DFT results

An O atom (bonded to 1 In, 1 Ga and 2 Zn; 3.04 Å from the defect) at an O vacancy (charge 0; the missing O was bonded to 1 In and 3 Zn; nearest metals Zn at 1.7 Å, Zn at 1.9 Å, In at 2.0 Å, Zn at 2.5 Å and Ga at 3.5 Å) in amorphous InGaZnO4 was studied in r²SCAN (remark: not checked against measurements; a learned potential made the glass; it may ionize in a larger cell; with the core hole its sign may differ), where its ΔEB(O 1s, initial state) with respect to the pristine-film O average equals 0.00 eV and its O 1s binding energy shift without final-state effects, relative to the same atom in the absence of the defect equals 0.13 eV.